Simulation summary

## ZrTe5 in Cmcm, P substituting for Te (next to 4 Te and 2 Zr), 1 in 30
HSE06+D3(BJ) results
calculated gap between filled and empty levels: 0.000 eV

## Ru2NiCu5 in P3m1, #156, (11-20) slab, 5.1 Å thick film
HSE results
calculated band gap: 0.00 eV

## CaLaPTe in R3m, #160, (11-20) slab, 19.5 Å thick film
r²SCAN results
surface energy: 0.94 J/m2

## BaIrPdIn2 in P4/nmm, (100) surface, 4.7 Å film
DFT-LDA results
calculated band gap: 0.00 eV

## PtPd3Cu3 in R-3
r²SCAN results
lattice constant a: 7.086 Å
lattice constant c: 13.14 Å

## ScGeNbO6 in P42nm, #102, neutral O vacancy (V_O) (site 3 of 3), 36-atom cell, μ_i = μ_i(pure element)
BEEF-vdW results
remark: doubtful: it includes the strain energy of another functional's geometry
defect formation energy: 4.25 eV

## WMo2Ge6 in Immm, #71, (010) slab, 12.3 Å thick film
r²SCAN results
surface energy: 1.59 J/m2

## MgSbSe2Br, slab model of the (110) surface, thickness t ≈ 11 Å (ordered-cell indices)
GGA-PBEsol results
ionization energy: 5.76 eV

## NiAl2O4 in I41/amd, Se substituting for Ni, 1 in 4
PBEsol+DMFT results
largest lasting moment of a d shell in the paramagnet: 1.918 μB
largest instantaneous moment of a d shell: 1.941 μB

## LaScNi2Si2 in P-3m1, #164, (11-20) slab, 8.2 Å thick film
EV93 results
density of states within about 0.2 eV of the Fermi level: 0.618 states/eV per atom

## Mg3Y3Pt2Al in P31m, #157
HISS results
density of states within about 0.4 eV of the Fermi level: 0.565 states/eV per atom

## 1T-TiSe2, As substituting for Ti (As_Ti), 1 of 9 replaced
r²SCAN+rVV10 results
density of states within about 0.4 eV of the Fermi level: 0.247 states/eV per atom